{"compound": "cubic rubidium hexabromostannate", "method": "vdW-DF-cx", "volume [Å³/atom]": 33.5}
{"compound": "MnPS3", "space_group": "C2/m", "method": "r2SCAN meta-GGA", "cohesive energy [eV per atom]": 3.75}